First-principles data

crystal	space group	functional	formation energy [eV per atom]	experiment
orthorhombic Cs2GaNaSb2	Ibam, #72	DFT (PBE)	-0.5	-
hexagonal LuTe2Tl	P63/mmc, #194	r2SCAN+rVV10	-1.2	-
trigonal Ca2Cu2La7Sb9	P-3, #147	DFT (PBE)	-1.1	-
KMnF4	C2/c	DFT (r2SCAN)	-3.0	-
tetragonal CrPZr	I4/mmm, #139	DFT (r2SCAN)	-1.0	-
hexagonal Dy5Tl4	P63/mcm, #193	DFT (PBE)	-0.3	-
hexagonal GeHfRu	P-62m, #189	DFT (r2SCAN)	-0.8	-
monoclinic BiNaO4Zn	Pc, #7	DFT (r2SCAN)	-1.2	-
tetragonal BeGe2Ni2Y2	I4/mmm, #139	r2SCAN+rVV10	-0.5	-
cubic Mg3P2	Pn-3m, #224	r2SCANh	-0.6	Mg3P2 (Ia-3): formation enthalpy = -464 kJ/mol, or -0.962 eV/atom (298 K)
hexagonal LiPtRb	P63/mmc, #194	DFT (r2SCAN)	-0.1	-
AgTaO3	Im-3	DFT (r2SCAN)	-2.2	-